When the (01-15) facet of lanthanum nickel sulfide (La2Ni2S) (space group #166) (no spin) is calculated with GGA-PBEsol, the surface energy is 0.93 J/m2.
We ran r²SCAN on the (210) facet of vysotskite (PdS) and found that its surface energy is 0.97 J/m2.
When the (151) surface of ScGe2 (space group Cmcm) is calculated with r²SCAN, the surface energy is 1.13 J/m2.
We ran r2SCAN+rVV10 on the (10-17) surface of SrCaSeS (space group R3m) and found that its surface energy is 0.84 J/m2.
We ran r²SCAN on the (001) facet of Ir-In-Sn compound Ir2In2Sn (space group #54) (remark: perhaps lowered by a distortion) and found that its surface energy is 1.55 J/m2.
When the (100) facet of scandium tantalum carbide (Sc6Ta2C7) (space group #225) is calculated with r²SCAN, the surface energy is 1.46 J/m2.
When the (10-10) surface of LaNi2Al3 (space group P6/mmm) (no spin) is calculated with r²SCAN, the surface energy is 1.33 J/m2.
We ran r²SCAN on the (112) facet of Ti-Pt-Zn compound TiPt2Zn (space group #139) and found that its surface energy is 1.68 J/m2.
When the (13-1) surface of Sr4CuO2(O2)3 (space group Cc) is calculated with r2SCAN+U+rVV10, the surface energy is 0.84 J/m2.
When the (01-12) facet of strontium thorium oxide (SrThO3) (space group #161) is calculated with r²SCAN (remark: may be polar), the surface energy is 1.01 J/m2.
When the (101) facet of terbium zinc sulfide (Tb2ZnS4) (space group #62) (another cut) is calculated with r²SCAN, the surface energy is 0.88 J/m2.
When the (210) facet of barium tantalum oxide (BaTaO3) (space group #221) is calculated with r²SCAN, the surface energy is 1.32 J/m2.
We ran r²SCAN on the (11-22) facet of NiAs-type SnCu (another cut) and found that its surface energy is 1.04 J/m2.
We ran r²SCAN on the (201) facet of Mg2PN3 (space group #136) and found that its surface energy is 1.19 J/m2.
When the (0001) facet of lithium indium niobium oxide (Li13InNb14O28) (space group #147) is calculated with r²SCAN (remark: may be polar), the surface energy is 0.58 J/m2.
We ran r²SCAN on the (001) surface of Fe6CoZn (space group P4/mmm) and found that its surface energy is 1.74 J/m2.